trigonal barium bromide in P31m, cesium incorporated on the barium sublattice (site 1 of 2), substitution level 1/9 by r²SCAN -> lattice parameter a 8.589 Å, cell length c 4.929 Å, mean dopant–neighbour distance over the 9 closest atoms 3.524 Å, relative change in mean atomic volume 2.203 %
rhombohedral VSnO$_2$ in R$\bar{3}$m by r²SCAN -> lattice parameter a 3.068 Å, cell length c 19.88 Å
cubic Mn$_2$IrSi in F$\bar{4}$3m, arsenic incorporated on the silicon sublattice, substitution level 1/8 by GGA-PBEsol -> lattice parameter a 5.777 Å, mean dopant–neighbour distance over the 8 closest atoms 2.516 Å, relative change in mean atomic volume 0.769 %
monoclinic Li$_2$MnTeO$_6$ in C2 by HSE -> lattice parameter a 5.138 Å, unit-cell edge length b 8.537 Å, cell length c 5.280 Å, mass density 4.545 g cm⁻³, mean NN distance 1.920 Å, conventional unit cell angle β 112.7 deg
BaAl2O4 in P6322, Pb substituting for Al, 8.33% Pb by HSE -> lattice parameter a 5.292 Å, cell length c 8.817 Å, mean dopant–neighbour distance over the 4 closest atoms 2.115 Å, relative change in mean atomic volume 2.453 %
orthorhombic Ba$_4$Pd$_3$Cu in Pmm2 by r²SCAN -> lattice parameter a 4.466 Å, unit-cell edge length b 4.670 Å, cell length c 11.94 Å
hexagonal BeHfSi in P6$_3$/mmc by r²SCAN -> lattice parameter a 3.698 Å, cell length c 7.099 Å
cubic ZrMnZn$_4$ in F$\bar{4}$3m by GGA-PBEsol -> lattice parameter a 7.003 Å, mass density 7.886 g cm⁻³, mean NN distance 2.608 Å, average bond length from Zn to its 6 closest atoms 2.476 Å
Y3BiTe2 in C2/m, Gd substituting for Y (site 2 of 2), 1 in 15 by GGA-PBEsol -> lattice parameter a 7.506 Å, unit-cell edge length b 13.00 Å, cell length c 4.352 Å, mean dopant–neighbour distance over the 6 closest atoms 3.088 Å, relative change in mean atomic volume 0.232 %
InAlO$_3$, (100) film, ca. 10 Å thick, in the ordered crystal's own setting by GGA-PBEsol -> lattice parameter a 5.062 Å, unit-cell edge length b 7.402 Å, mean NN distance 1.921 Å, thickness d from the bottommost to the topmost atom 9.675 Å
Ba2VN3 in Cmce, Ge substituting for N (site 2 of 3), 1 in 12 by r²SCAN -> lattice parameter a 5.924 Å, unit-cell edge length b 11.87 Å, cell length c 13.47 Å, average distance from the dopant site to its nearest neighbor 2.396 Å, relative change in mean atomic volume 7.022 %
monoclinic AgNCO in P2$_1$/m, arsenic incorporated on the nitrogen sublattice, substitution level 1/8 by r²SCAN+D3(BJ) -> lattice parameter a 3.476 Å, unit-cell edge length b 6.181 Å, cell length c 5.655 Å, average distance from the dopant site to its nearest neighbor 1.797 Å, relative change in mean atomic volume 6.672 %
NaO in P63/mmc, N substituting for O, 1 in 16 by r²SCAN -> lattice parameter a 3.695 Å, cell length c 8.354 Å, average distance from the dopant site to its nearest neighbor 1.420 Å, relative change in mean atomic volume 1.232 %
monoclinic V$_2$Sn$_3$Te$_{10}$ in C2/m by GGA-PBEsol -> lattice parameter a 14.45 Å, unit-cell edge length b 3.806 Å, cell length c 15.70 Å, mass density 6.812 g cm⁻³, mean NN distance 2.761 Å, conventional unit cell angle β 101.8 deg
trigonal ordered Cd$_{0.5}$Hg$_{0.5}$Te in P3m1 by r²SCAN -> lattice parameter a 4.637 Å, cell length c 22.83 Å
orthorhombic Ba$_2$NiO$_4$ in Fmmm by GGA-PBEsol -> lattice parameter a 5.548 Å, unit-cell edge length b 5.554 Å, cell length c 12.83 Å, mass density 6.677 g cm⁻³, mean NN distance 2.133 Å, average bond length from Ba to its 9 closest atoms 2.723 Å
PdNiCuIn2 in P3m1 by r²SCAN -> lattice parameter a 4.314 Å, cell length c 5.232 Å, mass density 9.027 g cm⁻³, mean NN distance 2.545 Å, minimum nearest-neighbour distance 2.496 Å
SrCaRu2O6 in Amm2, Cl substituting for O (site 2 of 4), 1 in 18 by r²SCAN -> lattice parameter a 7.552 Å, unit-cell edge length b 3.186 Å, cell length c 10.03 Å, mean dopant–neighbour distance over the 2 closest atoms 2.251 Å, relative change in mean atomic volume 4.473 %
cubic Ba$_2$CaRuO$_6$ in Fm$\bar{3}$m by r²SCAN (remark: not the ground state) -> lattice parameter a 8.343 Å, mass density 5.853 g cm⁻³, mean NN distance 2.156 Å, minimum nearest-neighbour distance 1.913 Å
cubic La$_3$CdO$_4$ in Pm$\bar{3}$m by r²SCAN -> lattice parameter a 5.124 Å
tetragonal BeHgZn2Te4 in I-4, #82 by r²SCAN -> lattice parameter a 6.108 Å, cell length c 12.21 Å
monoclinic BaSrGeSe$_4$ in P2$_1$/m, tellurium incorporated on the selenium sublattice (site 2 of 3), substitution level 1/16 by HSE -> lattice parameter a 7.175 Å, unit-cell edge length b 7.117 Å, cell length c 8.878 Å, average distance from the dopant site to its nearest neighbor 2.567 Å, relative change in mean atomic volume 1.316 %
triclinic La$_6$BiSb$_3$Te$_2$ in P$\bar{1}$, yttrium incorporated on the lanthanum sublattice (next to 1 Bi, 3 Sb and 2 Te), substitution level 1/18 by r²SCAN -> lattice parameter a 4.625 Å, unit-cell edge length b 9.253 Å, cell length c 10.34 Å, mean dopant–neighbour distance over the 6 closest atoms 3.195 Å, relative change in mean atomic volume -0.780 %
perovskite Ti$_3$AlC, gallium incorporated on the titanium sublattice, substitution level 1/24 by r²SCAN -> lattice parameter a 4.163 Å, mean dopant–neighbour distance over the 2 closest atoms 2.013 Å, relative change in mean atomic volume -0.292 %